Simulation summary

PET-OMat-S (machine-learned potential) predicts that ε-FeSi (P213) has a lowest ω_opt(Γ) (< 0 if imaginary) of 207.9 cm⁻¹.